When Au3Sb2Sn (No. 65) is calculated with PET-OMat-S (machine-learned potential), the lowest q = 0 optical phonon frequency ν_opt (minus sign if imaginary) is 12.13 cm-1.

When InGaO3 (R3c) is calculated with MACE-MPA-0+D3(BJ) (machine-learned potential), the lowest q = 0 optical phonon frequency ν_opt (minus sign if imaginary) is 130.4 cm-1.

When WTaTe4 (No. 187) is calculated with rev-vdW-DF2, the lowest q = 0 optical phonon frequency ν_opt (minus sign if imaginary) is 22.38 cm-1.

We ran DFT (r2SCAN) on TaNbCN (No. 156) (ε_biax = -3.6% in the (10-10) plane) and found that its lowest q = 0 optical phonon frequency ν_opt (minus sign if imaginary) is 109.7 cm-1.

When CaSrSn2O6 (No. 123) is calculated with DFT (LDA), the lowest q = 0 optical phonon frequency ν_opt (minus sign if imaginary) is -136.7 cm-1.

We ran DFT-PBEsol on KAgBr2 (P-3m1) (+0.75% biaxial strain in the (0001) plane) and found that its lowest q = 0 optical phonon frequency ν_opt (minus sign if imaginary) is 61.02 cm-1, its orientationally averaged electronic relative permittivity εr,∞ is 3.841, its static refractive index n(0) averaged over directions is 1.960 and its optical anisotropy Δn (ne − no) is -0.106.

When ScAl5N6 (R32) is calculated with DFT-PBE, the lowest q = 0 optical phonon frequency ν_opt (minus sign if imaginary) is 153.0 cm-1, the orientationally averaged electronic relative permittivity εr,∞ is 5.276, the static refractive index n(0) averaged over directions is 2.297 and the optical anisotropy Δn (ne − no) is 0.142.

We ran SevenNet-0 (machine-learned potential) on Mg3CdZn4O8 (No. 6) and found that its lowest q = 0 optical phonon frequency ν_opt (minus sign if imaginary) is 89.75 cm-1.

We ran PW91 on KSnPBr2 (No. 187) and found that its lowest q = 0 optical phonon frequency ν_opt (minus sign if imaginary) is -221.8 cm-1.

We ran PET-OMat-S (machine-learned potential) on Fe2IrPt3Ni2 (Pmmm) and found that its lowest q = 0 optical phonon frequency ν_opt (minus sign if imaginary) is 79.93 cm-1.

When SnSi4Ge5 (I-4) is calculated with DFT-PBEsol, the lowest q = 0 optical phonon frequency ν_opt (minus sign if imaginary) is 92.70 cm-1.

We ran DFT-PBE on ZnIn (No. 51) (using the MgZn cell parameters) and found that its lowest q = 0 optical phonon frequency ν_opt (minus sign if imaginary) is 51.85 cm-1.

When Y3Al2GaO9 (No. 164) is calculated with MACE-MPA-0 (machine-learned potential), the lowest q = 0 optical phonon frequency ν_opt (minus sign if imaginary) is -228.3 cm-1.

When AgAlSSe (No. 160) (ε_biax = +3% in the (0001) plane) is calculated with PET-OMAD-S+D3(BJ) (machine-learned potential), the lowest q = 0 optical phonon frequency ν_opt (minus sign if imaginary) is 41.37 cm-1.

We ran PET-OMAD-S (machine-learned potential) on Hf2AgCd (No. 99) ((001)-plane biaxial strain: +3%, cell clamped out of plane) and found that its lowest q = 0 optical phonon frequency ν_opt (minus sign if imaginary) is 76.28 cm-1.

We ran PBE+D3(BJ) on WMoS3Se (No. 8) (strained +6.75% in shear between [001] and [010]) and found that its lowest q = 0 optical phonon frequency ν_opt (minus sign if imaginary) is 131.5 cm-1.